First-principles data

[r2SCAN+rVV10] m-WO3(001)-supported Rh_3 cluster (bare support), putative global minimum, unreacted with the surface (remark: this method missed its lab check; an atom lies within the surface; the flat form isn't level): detachment energy of one atom to an isolated adatom = 0.25 eV